{"formula": "CoPtSi4", "sg": "P4/mmm", "case": "at 3 GPa", "xc": "HSE", "calculated band gap [eV]": 0.0}